Pd3Ta (0001) [P63/mmc], 11.5 Å film | r²SCAN | surface energy per unit area: 1.82 J/m^2
NbO4Ti, (110) thin film, about 7 Å thick ({100} on the underlying tetragonal axes), with Se for the outermost O | HSE06 | calculated electronic band gap: 0.00 eV
AlAs4Ga3 [R3m], neutral Ga-on-Al antisite (Ga_Al) (site 2 of 2), 48-atom cell | r²SCAN | calculated largest gap near EF: 1.121 eV | calculated gap between the highest occupied and lowest unoccupied levels: 1.121 eV [experiment: Ga0.75Al0.25As (alloy, F-43m): band gap 1.81 eV (film, 300 K, direct, reflectivity)]
Au2CuSc3Zn3 [P-62m] | r²SCAN | formation enthalpy: -0.59 eV per atom
Ba2F2Te2Zn [P-4m2] | r²SCAN | unit cell dimension a: 4.439 Å | lattice parameter c: 9.532 Å
2H-vanadium disulfide, freestanding sheet, 4 layers | LDA | magnetic moment per atom: 0.00 Bohr magnetons per atom
AlMgNiRu [F-43m], neutral Al-on-Ni antisite (Al_Ni), 32-atom cell, from the pure elements | HSE06 (remark: doubtful: it includes the strain energy of another functional's geometry) | formation enthalpy: 0.14 eV
MgRh6W [P4/mmm], W-site Mo (Mo_W), 1 in 4 | r²SCAN+SOC (remark: doubtful: it includes the strain energy of another functional's geometry) | substitution energy E_sub: 0.08 eV
Cl6GeNa2Pb [R3] | PET-OMAD-S (machine-learned potential) | bulk modulus K: 17 GPa
Au2Mg2Y [I4/mmm], Au-site Cu (Cu_Au), 1 in 10 | MS0 (remark: doubtful: it includes the strain energy of another functional's geometry) | substitution energy E_sub: 1.42 eV
AlBInP3 (11-20) [P3m1], 5.6 Å film | PET-OMAD-S (machine-learned potential) | surface energy per unit area: 0.47 J/m^2
Lu2O6ScY [R3], O-site S (S_O) (site 1 of 2), 1 in 24 | r²SCAN+rVV10 | calculated largest gap near EF: 4.362 eV | calculated gap between the highest occupied and lowest unoccupied levels: 4.362 eV
AuGeLa [P-6m2], Ge-site Zn (Zn_Ge), 1 in 12 | r²SCAN+SOC | density of states within about 0.4 eV of the Fermi energy: 0.564 states/eV per atom
CrCu8 (100) [I4/mmm], 7.6 Å film | PBEsol (remark: doubtful) | density of states within about 0.2 eV of the Fermi energy: 0.463 states/eV per atom | spin polarization ratio near the Fermi energy: -0.84 %
Cd4SeTe4Zn [Cm], neutral Te vacancy (V_Te) (site 3 of 4), 30-atom cell, from the pure elements | LDA (remark: doubtful: it includes the strain energy of another functional's geometry) | formation enthalpy: 3.27 eV
FeLa2LiO6 [R-3], Fe-site P (P_Fe), 1 in 4 | PBEsol (remark: not the ground state) | total spin magnetic moment of the cell: 9 μB | highest spin magnetic moment among all atomic sites: 2.224 μB